DFT results

Compound & Symmetry & Theory & Remark & net spin moment [Bohr magnetons per atom] \\
\hline
Na$_5$O$_5$Ta & C2/c, No. 15 & r²SCAN & - & 0.0 \\
ZrVO4 & P2/c & r2SCAN+U & - & 0.0 \\
ScCd3 & P63/mmc & r²SCAN & - & 0.0 \\
N$_3$Y$_2$Zr$_2$ & R$\bar{3}$m, No. 166 & r²SCAN & the magnetic order is undecided & 0.0 \\
cubic Ho6Tl2C & Fm-3m & r²SCAN & 4f moments left out; the magnetic order is undecided & 0.1 \\
CrGa2 & P4/mmm & r²SCAN & - & 0.0 \\
Ti3NbIn2N2 & P3m1 & r²SCAN & the magnetic order is undecided & 0.0 \\
LiPd6In8 & Pm-3m & r²SCAN & - & 0.0 \\